orthorhombic Sb3O7F [Cmmm] by PBEsol => density of electronic states g(E) within roughly 0.4 eV on either side of the Fermi level 0.095 states/eV per atom
monoclinic zirconium palladium cobalt silicide ZrPdCo2Si4 [Pm], at p = 8 GPa by PBEsol => lattice parameter a 4.245 Å, lattice parameter b 4.041 Å, c-axis lattice parameter 6.040 Å, ρ 6.861 g/cm³, mean nearest-neighbor separation 2.308 Å, average nearest-neighbor distance at the 6-coordinate Pd site 2.521 Å
monoclinic ruthenium platinum nickel germanide RuPtNi2Ge4 [Pm], -0.75% (010) biaxial strain by PET-OMat-S (machine-learned potential) => volume per atom 14.7 Å^3/atom
monoclinic intermetallic PdFe2 [C2/m] by PBE (remark: not the ground state) => density of electronic states g(E) within roughly 0.4 eV on either side of the Fermi level 1.083 states/eV per atom, largest atomic spin magnetic moment 2.275 μ_B
Na2HCl [R-3m], +2% biaxial strain in the (0001) plane by PBEsol => ΔE vs. the undeformed cell 1.987 meV/atom, mean in-plane normal stress in the tension-positive convention 0.910 GPa
Sn3HfSe6S2, sheet by PBE => valence band maximum below the vacuum level 5.94 eV
zinc-blende SiGe, +0.8% (110) biaxial strain by MS2 => volume per atom 21.7 Å^3/atom
trigonal NbTa3C2N2 [P3m1] by PET-OMat-S (machine-learned potential) => polycrystalline shear modulus in the Voigt-Reuss-Hill approximation 39.39 GPa, modulus of elasticity (Hill average) 111.6 GPa, elastic stiffness constant C11 267.4 GPa, elastic stiffness constant C12 177.6 GPa, elastic stiffness constant C13 202.5 GPa, elastic stiffness constant C33 325.0 GPa
GaScN2 [P3m1] by HSE06 => calculated minimum vertical band gap 3.431 eV
orthorhombic PbCsClI2 [Pmmm], at p = 4 GPa by PBEsol => me* 0.31 m0
hexagonal tungsten germanide WGe [P-6m2] by AM05 => calculated VBM–CBM gap 0.00 eV
hexagonal intermetallic BaAlPb [P-6m2] by r2SCAN => ΘD (elastic) 204.3 K